Simulation summary

formula & symmetry & system & functional & energy relative to the Cm ordering with 75% unlike pairs [meV atom⁻¹] \\
\hline
monoclinic GeSiO$_4$ & Cm & Cm-type order, 50% pairs of dissimilar atoms & DFT (r2SCAN) & -0.774 \\